With r²SCAN, we obtain for RuFeYB₂ (I4̄m2, No. 119) a real relative permittivity (n² − k²) at 633 nm of 4.6 and an imaginary part of the dielectric constant at a wavelength of 633 nm of 15.